First-principles data

When the Bi–vacancy pair (E center) (BiGe–VGe) in germanium (Ge) (at the measured lattice, charge 0, spin 1/2, about Cs symmetry, nucleus: Ge with 3 Ge at 2.46 to 2.49 Å, 3.59 Å from the atom with the most spin) is calculated with hybrid DFT (HSE06) (remark: probably depends on the cell's size; sensitive to the k-mesh), the ∫(ρ↑ − ρ↓) dV over the atom's Voronoi cell is -0.034 electrons, the spin-up minus spin-down s occupation in the atom's PAW sphere is -0.003 electrons, the spin-up minus spin-down p occupation in the atom's PAW sphere is -0.019 electrons and the atomic d spin population ρd (PAW sphere) is 0.002 electrons.